First-principles data

According to DFT-HSE06, LaYRu₂Co₂B₄ (space group C222, no. 21) has a lowest optical phonon at the zone centre (negative if imaginary) of 113.3 cm⁻¹.
At the DFT-PBEsol level, Rh₂CuV (space group Fm3̄m, no. 225) (in the Rh₂CuPb lattice) (remark: doubtful: the average over energy may be far from the value at the Fermi level itself, and can even change the other way) shows a density of states within about 0.2 eV of the Fermi level of 0.622 states/eV per atom.